First-principles data

PBEsol+DMFT gives a neutral Mn-on-Ag antisite in Mn2Pd9Ag [P4/mmm] (48-atom cell) a maximum dynamically screened moment of a d shell in the paramagnetic state of 4.182 μB and a maximum short-time (τ = 0) d-shell moment of 4.253 μB.
PBEsol+DMFT predicts that arsenic at the platinum position (AsPt) in A15 PtMo₃ (As doping level: 25%) has a maximum dynamically screened moment of a d shell in the paramagnetic state of 0.073 μB and a maximum short-time (τ = 0) d-shell moment of 1.772 μB.
PBEsol+DMFT gives a neutral vacancy on the potassium sublattice (VK) (site 1 of 2) in monoclinic TcKCl₃ [Cc, monoclinic] (cell size N_atoms = 40) a maximum dynamically screened moment of a d shell in the paramagnetic state of 0.042 μB and a maximum short-time (τ = 0) d-shell moment of 1.528 μB.
PBEsol+DMFT gives C substituting for O in Ti3Cu3O [Fd-3m] (1 in 4) a maximum dynamically screened moment of a d shell in the paramagnetic state of 0.300 μB and a maximum short-time (τ = 0) d-shell moment of 1.646 μB.
PBEsol+DMFT gives tetragonal Al₂Ir₂Mn₃Ti [P4̄m2, tetragonal] a maximum dynamically screened moment of a d shell in the paramagnetic state of 2.713 μB and a maximum short-time (τ = 0) d-shell moment of 3.065 μB.
PBEsol+DMFT gives a neutral K-on-Ag antisite in KAg2FeV2O8 [P-3] (42-atom cell) (remark: not the ground state) a maximum dynamically screened moment of a d shell in the paramagnetic state of 4.644 μB and a maximum short-time (τ = 0) d-shell moment of 4.681 μB.
PBEsol+DMFT predicts that a neutral vacancy on the indium sublattice (VIn) in cubic InCuNi₄ [F4̄3m, cubic] (cell size N_atoms = 24) (remark: not the ground state) has a maximum dynamically screened moment of a d shell in the paramagnetic state of 0.208 μB and a maximum short-time (τ = 0) d-shell moment of 1.011 μB.
PBEsol+DMFT gives L12 GaFe₃ a maximum dynamically screened moment of a d shell in the paramagnetic state of 1.655 μB and a maximum short-time (τ = 0) d-shell moment of 2.258 μB.